Computed values

At the HISS level, a (11-20)-oriented surface of O₆RuTeTl (#149) (10.5 Å thick) shows an ionization potential (IP) of 7.13 eV.

According to WC, the (11-20) surface of Ba2H3I (P-3m1) (4.4 Å film) has a conduction band minimum below the vacuum level of 1.47 eV.

According to rev-vdW-DF2, a sheet of InGaSe2 (P3m1) (3 layers) (remark: doubtful) has a conduction band minimum below the vacuum level of 4.82 eV.

At the sX-LDA level, a (11-20)-oriented surface of BaPPd (#187) (10.4 Å thick) shows a calculated Eg of 0.00 eV.

According to HSE12, the (11-20) surface of BaNiO3 (P63mc) (5.6 Å film) has a calculated smallest direct gap of 3.488 eV.

At the DFT-HSE06 level, K2PbSn2Se4 (C2/m) shows a calculated Eg of 1.08 eV.

According to DFT-PBEsol, the (100) surface of Ru3CoAl4 (I4/mmm) (8.3 Å film) has a work function Φ of 4.80 eV.

According to DFT-HSE06, CuPbS₃Y (#62) has a unit-cell parameter a of 10.27 Å, a unit-cell parameter b of 3.928 Å and a c-axis lattice parameter of 12.97 Å.

At the optB88-vdW level, a (010)-oriented surface of Ga₂InP₂Sb (#44) (4.1 Å thick) shows a calculated smallest direct gap of 0.439 eV.

At the DFT-PBEsol level, Hf2PtGe2 (C2/m) shows a bulk modulus B of 165 GPa.

At the PET-OMat-S (machine-learned potential) level, AlGaNi₈V₂ (#2) shows a bulk modulus B of 183 GPa.

According to DFT-PBEsol, Sb substituting for Ge (site 1 of 3) in a sheet of Ge4SSe3 (1 in 16) has a unit-cell parameter a of 7.781 Å, a unit-cell parameter b of 8.226 Å, a distance between the outermost atomic planes of 2.713 Å, an average nearest-neighbor distance at the 3-coordinate dopant site of 2.736 Å and a ΔA_atom/A_atom of 1.026 %.

At the DFT-PBEsol level, a (110)-oriented surface of GeMnRhTi (#216) (6.3 Å thick) shows a work function Φ of 4.52 eV.

According to DFT-PBEsol, Ga substituting for Ta in TaTe4 (C2/c) (1 in 6) has a unit-cell parameter a of 9.235 Å, a unit-cell parameter b of 9.192 Å, a c-axis lattice parameter of 6.886 Å, an average nearest-neighbor distance at the 8-coordinate dopant site of 2.956 Å and a lattice volume change on a per-atom basis of 1.610 %.

At the DFT-PBEsol level, a neutral O vacancy (site 1 of 3) in BaNbP2O8 (C2/m) (36-atom cell, from the pure elements) shows an E_f of 4.16 eV.

According to DFT-r2SCAN, a Zn_Ni× center (site 2 of 2) in Ni₄O₈Zn (#166) (relative to the pure elements, supercell of 26 atoms) (remark: not the ground state) has an E_f of 1.03 eV.